First-principles data

When the band of the O-H stretch of weakly hydrogen-bonded OH bonded to Si (the highest in wavenumber of 3 such; 2 modes per cell) at the reacting site after the step Zr-O-H* + HfCl4 → Zr-O-HfCl3* + HCl (earlier: ZrCl4 binds at O-H and loses Cl as HCl, then H2O replaces the grafted group's Cl with OH, releasing HCl (three times)) on α-cristobalite SiO2(101) with 4.9 single silanols per nm² (1.6 nm² cell) is calculated with PBEsol (remark: not checked against measurements; the product may have lower forms; rough, from few k-points), the absolute IR intensity A per cell (E ∥ surface, both directions summed) is 540 km/mol. When the band of the antisymmetric Hf-O stretch of O bonded to four Hf (mixed with the antisymmetric Hf-O stretch of O bonded to three Hf; one mode per cell) at the reacting site after the step HfCl4 → HfCl3* + Cl* on clean monoclinic HfO2(-111) surface (1.3 nm² per periodic cell) is calculated with PBEsol (remark: not checked against measurements; the product may have lower forms; less sure, as it couples to atoms that were held), the I_IR per cell (E ⊥ surface) is 0.6 km/mol. We ran r2SCAN+rVV10 on the band of the symmetric Si-Cl stretch of Cl bonded to Si (one mode per cell) at the reacting site after the step SiHCl3(g) → SiHCl2* + Cl* (at two bonded surface atoms (bare Ge and bare Ge)) on otherwise H-passivated (110) surface of Si (1.3 nm² per periodic cell) (remark: not checked against measurements; the product may have lower forms) and found that its I_IR per cell (E ⊥ surface) is 39 km/mol. We ran PBEsol on the band of the symmetric C-H stretch of CH3 bonded to Ga (2 modes per cell) at the reacting site before the step O-GaMe2* + H2O → O-GaMe(OH)* + CH4 (earlier: GaMe3 binds at O-H and loses Me as CH4) on amorphous InGaZnO4 slab bearing 6.9 OH per square nanometer of surface (1.2 nm² per periodic cell) (remark: not checked against measurements; one small patch, and a learned potential made the glass; noisy force constants; rough, from few k-points) and found that its absolute IR intensity A per cell (E ∥ surface, both directions summed) is 30 km/mol. We ran PBEsol on the band of the symmetric N-H stretch of weakly hydrogen-bonded NH2 bonded to Si (5 modes per cell) at the reacting site before the step N-MoF5* + N2H4 → N-MoF4(NHNH2)* + HF (earlier: MoF6 binds at N-H and loses F as HF; one surface proton had also moved) on β-phase Si3N4 (0001) surface with areal densities of 6.0 NH2/nm² and 6.0 NH/nm² (1.5 nm² per periodic cell) (remark: not checked against measurements) and found that its I_IR per cell (E ⊥ surface) is 23 km/mol. We ran PBEsol on the band of the O-H stretch of weakly hydrogen-bonded OH bonded to two Al (2 modes per cell) at the reacting site before the step O-H* + (O)2MoF4* → (O)3MoF3* + HF (earlier: MoF6 binds at O-H and loses F as HF, then the grafted group loses F as HF to another O-H) on hydroxylated α-Al2O3(0001), with 15.3 bridging OH per nm² (1.4 nm² cell) (remark: not checked against measurements; rough, from few k-points) and found that its absolute IR intensity A per cell (E ∥ surface, both directions summed) is 28 km/mol. We ran r2SCAN+rVV10 on the band of the antisymmetric stretch of H bonded to B and Si (mixed with the symmetric stretch of H bonded to B and Si; one mode per cell) at the reacting site after the step B2H6(g) → BH3* + BH3(g) (at the two atoms of one dimer (bare Si and bare Si)) on (2×1)-reconstructed Si0.25Ge0.75(001) surface terminated with hydrogen except at the reaction site (2.5 nm² per periodic cell) (remark: not checked against measurements; the product may have lower forms) and found that its I_IR per cell (E ⊥ surface) is 2.6 km/mol. We ran PBEsol on the band of the S-C stretch of CH2 bonded to C and S (one mode per cell) at the reacting site after the step EtSH → SEt* + H* (EtSH dissociates at a bond to H) on bare Ru(0001) (1.0 nm² cell) (remark: not checked against measurements; the product may have lower forms) and found that its I_IR per cell (E ⊥ surface) is 1.8 km/mol. When the band of the Ir-Si stretch of Si bonded to three C and Ir (mixed with the skeletal bend at Si bonded to three C and Ir; one mode per cell) at the reacting site before the step SiMe3* → SiMe2* + Me* (earlier: SiMe3(NMe2) dissociates at its bond to NMe2) on bare iridium (111) substrate (1.0 nm² per periodic cell) is calculated with r2SCAN+rVV10 (remark: not checked against measurements), the I_IR per cell (E ⊥ surface) is 5.7 km/mol. When the band of the La-O stretch of O bonded to La and Mo (mixed with the Mo-O stretch of O bonded to three La and Mo; the higher in wavenumber of 2 such; one mode per cell) at the reacting site after the step MoO2Cl2 → MoO2Cl* + Cl* on bare hexagonal La2O3(0001) (1.2 nm² cell) is calculated with PBEsol (remark: not checked against measurements; the product may have lower forms; rough, from few k-points), the absolute IR intensity A per cell (E ∥ surface, both directions summed) is 7.1 km/mol. We ran rev-vdW-DF2 on the band of the bend of OH bonded to Al and Hf (the higher in wavenumber of 2 such; one mode per cell) at the reacting site after the step O-H* + HfCl4 → O-HfCl3* + HCl on AlN(10-10) fully covered with Al–OH and N–H groups (one adsorbate per top-layer Al or N) (0.9 nm² per periodic cell) (remark: not checked against measurements; the product may have lower forms) and found that its I_IR per cell (E ⊥ surface) is 48 km/mol.